Computed values

1. VPt7 (I4/mmm), (100) surface, 3.9 Å film: DFT-HSE06 (remark: doubtful: it includes the strain energy of another functional's geometry) surface energy 2.23 J/m²
2. Mg$_2$SeTe (11$\bar{2}$0) surface (R$\bar{3}$m), t$_{film}$ = 6.0 Å: DFT-PBEsol surface energy 0.77 J/m²
3. LuAu3 (Pmmn), (100) surface, 9.8 Å film: WC (remark: doubtful: it includes the strain energy of another functional's geometry) surface energy 1.43 J/m²
4. Au$_8$Zn$_2$Sn (100) surface (C2/m), t$_{film}$ = 14.1 Å: DFT-HSE06 (remark: doubtful: it includes the strain energy of another functional's geometry) surface energy 0.98 J/m²
5. TaCo (110) surface (Cmcm), t$_{film}$ = 8.5 Å: r2SCAN+SOC (remark: doubtful: it includes the strain energy of another functional's geometry) surface energy 2.79 J/m²
6. Eu (10$\bar{1}$1) surface (P6$_3$/mmc), t$_{film}$ = 11.6 Å: SevenNet-l3i5 (machine-learned potential) surface energy 0.22 J/m²
7. Ru$_5$AuGa$_6$ (001) surface (Immm), t$_{film}$ = 6.4 Å: r2SCAN+rVV10+SOC (remark: doubtful: it includes the strain energy of another functional's geometry) surface energy 2.18 J/m²
8. TiRu2Pt2Al3 (P4mm), (110) surface, 10.9 Å film: SOGGA (remark: doubtful: it includes the strain energy of another functional's geometry) surface energy 2.06 J/m²
9. Hf$_2$WTiC$_4$ (11$\bar{2}$0) surface (R3m), t$_{film}$ = 7.9 Å: DFT (LDA) (remark: doubtful: it includes the strain energy of another functional's geometry) surface energy 3.75 J/m²
10. TaMo$_5$ (10$\bar{1}$0) surface (P$\bar{3}$m1), t$_{film}$ = 11.6 Å: DFT-r2SCAN surface energy 3.22 J/m²
11. Na$_2$TaVSe$_4$ (11$\bar{2}$0) surface (P$\bar{6}$m2), t$_{film}$ = 3.5 Å: DFT-r2SCAN surface energy 0.57 J/m²
12. Mg$_3$PdCu (100) surface (Cmcm), t$_{film}$ = 4.5 Å: DFT-HSE06 (remark: doubtful: it includes the strain energy of another functional's geometry) surface energy 0.96 J/m²
13. MgCuP (11$\bar{2}$0) surface (P6$_3$mc), t$_{film}$ = 11.8 Å: rev-vdW-DF2 (remark: doubtful: it includes the strain energy of another functional's geometry) surface energy 0.94 J/m²
14. Ti$_3$TaAl$_2$C$_2$ (11$\bar{2}$0) surface (P3m1), t$_{film}$ = 4.6 Å: DFT-PBEsol surface energy 2.79 J/m²
15. YRh$_2$B$_2$C (100) surface (I4/mmm), t$_{film}$ = 9.4 Å: DFT-HSE06 (remark: doubtful: it includes the strain energy of another functional's geometry) surface energy 1.97 J/m²
16. FeAl$_6$Si$_2$ (10$\bar{1}$0) surface (P$\bar{6}$2m), t$_{film}$ = 17.3 Å: DFT (LDA) (remark: doubtful: it includes the strain energy of another functional's geometry) surface energy 1.02 J/m²
17. TaFe$_2$Pt (100) surface (I$\bar{4}$m2), t$_{film}$ = 3.7 Å: EAM (force field) surface energy 2.58 J/m²
18. Fe$_5$Sn (10$\bar{1}$0) surface (P$\bar{3}$m1), t$_{film}$ = 7.1 Å: DFT (LDA) (remark: doubtful: it includes the strain energy of another functional's geometry) surface energy 2.87 J/m²
19. Cs$_2$BaCd$_2$Se$_4$ (010) surface (C2/m), t$_{film}$ = 8.9 Å: DFT-HSE06 surface energy 0.40 J/m²
20. InGaBP$_3$ (010) surface (Cm), t$_{film}$ = 7.3 Å: DFT-r2SCAN surface energy 0.69 J/m²
21. VSn (P6/mmm), (10-11) surface, 7.6 Å film: DFT-HSE06 (remark: doubtful: it includes the strain energy of another functional's geometry) surface energy 1.85 J/m²
22. Ta4Mo5 (I4/mmm), (110) surface, 20.3 Å film: r2SCAN+SOC surface energy 2.84 J/m²
23. TiTa (100) surface (P4/nmm), t$_{film}$ = 4.9 Å: DFT-HSE06 (remark: doubtful: it includes the strain energy of another functional's geometry) surface energy 2.04 J/m²
24. ilmenite MgTiO$_3$ (10$\bar{1}$1) surface, t$_{film}$ = 4.2 Å: HISS (remark: doubtful: it includes the strain energy of another functional's geometry) surface energy 1.24 J/m²